Within r²SCAN, a Ga atom (neighbours O at 1.79, 1.85, 1.85 and 2.13 Å; nearest metal Ga at 2.82 Å; 2.05 Å from the defect) at an O vacancy (charge +1; the missing O was bonded to 2 Ga and 2 Zn; nearest metals Ga at 2.0 Å, Ga at 2.1 Å, Zn at 2.5 Å, Zn at 2.7 Å and Ga at 3.1 Å) in a-Ga-Zn-O (cation ratio Ga:Zn = 5:1) (remark: not checked against measurements; a learned potential made the glass; this method's Ga and In couplings were 30 to 70% too small in two measured radicals; the isotropic part lacks core polarization; this form is never the stable one in HSE06) is found to have a ⁶⁹Ga isotropic hyperfine coupling constant of 118 MHz, a principal ⁶⁹Ga hyperfine coupling constant of smallest magnitude of 116 MHz, a ⁶⁹Ga HFC tensor principal value of intermediate magnitude of 116 MHz and a ⁶⁹Ga hyperfine tensor eigenvalue of greatest magnitude of 123 MHz.
Within transition-state theory on r2SCAN+rVV10, the reaction WF6 → WF5* + F* on bare TiN(100) (1.16 nm² cell, gas at 10 Pa) (remark: this method missed its lab check on sticking probabilities; the path was followed in a higher electronic state) is found to have a common logarithm of the net per-site reaction rate in s⁻¹ at 150 °C, competition from other reactions ignored of 4.2, a common logarithm of the net per-site reaction rate in s⁻¹ at 250 °C, competition from other reactions ignored of 4.1, a common logarithm of the net per-site reaction rate in s⁻¹ at 350 °C, competition from other reactions ignored of 4.1 and a common logarithm of the net per-site reaction rate in s⁻¹ at 450 °C, competition from other reactions ignored of 4.1.
Within HSE06+D3(BJ) + transition-state theory with a kT/h prefactor, an O vacancy near the a-HfO2/monolayer-MoS2 interface (1.1 Å into the amorphous HfO2 from interface 1, total charge +1, reaction: H in the O vacancy → the vacancy + H on a nearby anion) (remark: one path at one site in one model; may include a change elsewhere in the stack; not checked against measurements) is found to have a lg(k_f/s⁻¹), ZPE-corrected, at 125 °C of 1.6 and a lg(k_f/s⁻¹), ZPE-corrected, at 400 °C of 6.5.
Within r²SCAN, Al-site Zn in B2 NiAl (Pm-3m) (remark: not checked against measurements) is found to have a diagonal component of the isotropic elastic dipole tensor, P_11 = P_22 = P_33 (positive for lattice expansion) of -0.4 eV.
The reaction InMe3 → InMe2* + Me* (InMe3 = trimethylindium) at a full inhibitor layer of aniline (bound by aniline → C6H6N* + ½ H2; 2.6 per nm²) on clean (110) facet of Mo (1.54 nm² surface unit cell, gas-phase pressure of 10 Pa) was studied in transition-state theory on rev-vdW-DF2//r2SCAN+rVV10 (remark: not checked against measurements; an unconfirmed saddle; its electronic state is in doubt; the product can fall back, so it assumes a further step that takes 1 s; with estimated vibrations), where its common logarithm of the net per-site reaction rate in s⁻¹ at 150 °C, competition from other reactions ignored equals -28.8, its common logarithm of the net per-site reaction rate in s⁻¹ at 250 °C, competition from other reactions ignored equals -26.1 and its common logarithm of the net per-site reaction rate in s⁻¹ at 350 °C, competition from other reactions ignored equals -24.3.
Within r2SCAN+rVV10 on rescaled rev-vdW-DF2 geometries, substitutional Cu at the Zr site 4.3 Å below the Si-terminated ZrSi2(021) surface (axes c < a < b, Cu relaxes off the site) (remark: the same calculation in rev-vdW-DF2 missed its lab check on pure metals) is found to have a Cu_Zr defect formation energy with chemical potentials from solid Cu and solid Zr of 4.46 eV and an energy of the impurity at this site relative to the same kind of site 4.6 Å deep (negative means more stable here) of 0.29 eV.
An In atom (bonded to 6 O; 3.90 Å from the defect) at an O vacancy holding one H (charge +1; as H on metal; the missing O was bonded to 2 In, 1 Ga and 1 Zn; nearest metals Ga at 2.0 Å, Zn at 2.2 Å, In at 2.4 Å, In at 2.6 Å and In at 2.8 Å) in amorphous oxide with a metal composition of In:Ga:Zn = 4:1:1 was studied in LAK on r2SCAN geometries (remark: such values missed their lab check, which had only other elements; a learned potential made the glass), where its ¹¹⁵In nuclear quadrupole coupling constant (C_Q) equals 183 MHz.
Within r2SCAN+rVV10, PH3 adsorbed on α-cristobalite SiO2(101) with 4.9 Si-CH3 per nm² (coverage 0.61 per nm², intact) is found to have a min. nonbonded d(H···O), H in adsorbate, O in surface of 2.56 Å and a largest Δd(P-H) on adsorption of -0.001 Å.
Within HSE06, WC-type NbN (r2SCAN-optimized geometry) (remark: its Fermi surface is small, so slight doping could change this greatly) is found to have a ⟨v_F⟩ of 4.70 ×10⁵ m/s.
Within r²SCAN, molybdenum interstitial in amorphous Ta75Si25 (relaxation started from the biggest holes in the network, averaged over sites) (remark: this method missed its lab check; a learned potential made the glass; single hops understate the barrier to diffusion) is found to have a lowest barrier for a single hop of 1.34 eV and a saddle-point solution energy of the lowest-barrier hop vs. bulk Mo of 2.52 eV.
trivalent Ge center back-bonded to two Ge atoms and one O atom near the Ge(001)/Al2O3 interface (0.3 Å into the Ge from interface 2, the lower (001) face of Ge against Al2O3, total charge 0, reaction: Ge• + HF → Ge-F + H) was studied in r²SCAN (remark: one path at one site in one model; the released atom ends up bonded, not free; a doubtful saddle; no saddle lies above both ends; not checked against measurements), where its reverse barrier equals 0.22 eV.
The reaction Ga(C2H5)3(g) → Ga(C2H5)2* + C2H5* (dissociative adsorption; Ga(C2H5)2 goes to the P atom and C2H5 to the In atom) at the two atoms of one dimer (bare In and bare P) on bare InP(001)(2×4) mixed-dimer surface (cell cross-section 2.77 nm² parallel to the surface) was studied in r2SCAN+rVV10 (remark: not checked against measurements), where its energy of adsorption before reaction, with negative values for bound states equals -1.14 eV and its energy of reaction, from isolated reactants to product equals -1.39 eV.
the gas-phase dissociation YMe2(OH) → YMe(OH) + CH3 was studied in PBE0-D3(BJ)//ωB97X-D3(BJ) (remark: not checked against measurements), where its dissociation energy at 0 K equals 2.64 eV.
Within ωB97M-V/C-PCM//B3LYP-D4, the Ge-Si oxidation reaction of GeH2(SiH3)-SiH3 (a molecular model of SiGe) with aqueous peroxyacetic acid (oxidation in a single elementary step, 1 molar etchant, 3 more waters included explicitly) (remark: this method missed its lab check; ωB97M-V's barriers for Ge and SiGe are far above those from measured etch rates) is found to have a Gibbs energy of activation at 25 °C taken as the largest increase from the reactants or any preceding minimum of 125.3 kJ/mol and a log10 of the pseudo-first-order Eyring rate constant per bond in s⁻¹ at 25 °C and 1 mol/L etchant of -9.2.
Within r2SCAN+rVV10, antipolar o-ZrO2 (Pbca) with Ge substituted at 6.25% of the cation sites (epitaxially strained to the (111) plane of the polar phase at -2% biaxial strain, in its own lowest-energy orientation, single Zr30Ge2O64 SQS) (remark: not checked against measurements) is found to have a computed band gap (counting any defect levels) of 3.92 eV.
Within ωB97M-V//ωB97X-D3(BJ), gaseous MgO (name: magnesium monoxide) (remark: not checked against measurements; spin-contaminated) is found to have a vertical ionization energy of 7.58 eV, an adiabatic ionization energy of 7.56 eV and an EA_adiab of 1.68 eV.
Within ωB97M-V//ωB97X-D3(BJ), gaseous Sn(OtBu)2 (name: bis(tert-butoxo)tin) (remark: not checked against measurements) is found to have a vertical ionization energy of 8.85 eV, an adiabatic ionization energy of 8.44 eV, an EA_vert of 0.37 eV, an EA_adiab of 0.69 eV and a vertical detachment energy of the anion of 0.97 eV.
amorphous gallium zinc oxide (Ga:Zn = 1:1 in atomic ratio) with interstitial oxygen (peroxide site, bond lengths at q = 0: O(1)–Ga 1.88 Å, O(1)–Zn 1.99 Å, O(2)–Zn 1.98 and 1.98 Å) was studied in HSE06 (remark: a learned potential made the glass; not checked against measurements, and a related check on crystals missed; a single hole may be bound too weakly; one site in one model), where its effective correlation energy U equals -0.71 eV.
Within HSE06, NH on S's site in free-standing monolayer 2H-WS2 (remark: such sites, shapes and spins missed their lab check) is found to have a total spin magnetisation (q = 0) of 0.0 μB.
Within r2SCAN ΔSCF on r2SCAN+rVV10 geometries, a Mg atom (bonded to 6 C, and to O and Ir of the surface) of intact adsorbed MgCp2 on Ir(111) with a quarter monolayer of O adsorbed at fcc hollows in a (2×2) pattern (adsorption density 0.98 nm⁻²) (remark: not checked against measurements; partly dissociated, with a bond stretched by over 18%) is found to have a core-level Mg 2p3/2 binding-energy shift (relative to Mg bonded to 10 C in gaseous MgCp2, after adding the adsorbate-free surface's work function) of -0.26 eV, an initial-state part of the Mg 2p3/2 shift (relative to Mg bonded to 10 C in gaseous MgCp2, after adding the adsorbate-free surface's work function) of 1.97 eV and a final-state (screening) part of the Mg 2p3/2 shift (relative to Mg bonded to 10 C in gaseous MgCp2, after adding the adsorbate-free surface's work function) of -2.23 eV.
Within TASK on r2SCAN geometries, GaAs (F-43m) with C on 1.56% of the As sites (3.4×10²⁰ cm⁻³) (periodic array of neutral dopants, at the undoped r2SCAN lattice, no spin-orbit coupling) (remark: not checked against measurements) is found to have an energy separation of the L valley from the lowest conduction band minimum in the undoped crystal of 0.338 eV and a conduction valley shift (E_L − E_c)_doped − (E_L − E_c)_undoped of 0.092 eV.
thermal ALD of Ru on Ru(0001) using Ru(CH2CHCHCH2)(CO)3 and O2 (doses: 10 Pa for 2 s then 100 Pa for 10 s, with 5 s purges) was studied in a mean-field microkinetic model on r2SCAN+rVV10//rev-vdW-DF2 (worse than guessing on published processes) (remark: this model missed its lab check; the precursor already loosens a ligand as it lands; the model has no sink for the precursor's carbon, so any that stays limits growth; self-limited growth, with solid RuO2 favoured), where its net Ru loading per cycle at T = 100 °C equals 1.1 atoms/nm².
the Ti–Zr pair (neutral atoms, isolated) (energies in the center-of-mass system, classical scattering by the repulsive branch of the lowest state identified) was studied in scalar-relativistic r2SCAN (remark: not checked against measurements), where its transport cross-section σ_tr at E = 100 eV equals 3.86 Å², its transport cross-section σ_tr at E = 300 eV equals 2.43 Å², its transport cross-section σ_tr at E = 1000 eV equals 1.31 Å² and its transport cross-section σ_tr at E = 3000 eV equals 0.647 Å².
substitutional Si_Hf defect at the (110) 180° domain wall of Pca2_1 Hf0.5Zr0.5O2 (with the tetragonal pattern reversed and the polar layers in register, cations ordered in planes that alternate along c, charge 0, defect at (0, 0, 0) of the non-polar parent's cell, one defect per 74 Å² of wall) was studied in LDA on r2SCAN+rVV10 geometries (remark: not checked against measurements; the wall is held partway through a step, so it depends on the defects' spacing), where its binding energy of the defect to the domain wall, positive for attraction equals 0.359 eV.